CsKIn2O2 (space group Cm)
functional: HSE06
m$_e$*: 0.51 m_0

barium calcium platinum oxide (BaCaPt$_2$O$_6$) (space group Amm2, no. 38)
functional: PBEsol
m$_e$*: 1.39 m_0

NaIH$_6$ (space group R-3m, no. 166)
functional: r2SCAN
remark: doubtful
m$_e$*: 0.33 m_0

Mg$_2$Cd$_2$STe$_3$ (space group Pmm2, no. 25)
functional: r2SCAN
m$_e$*: 0.17 m_0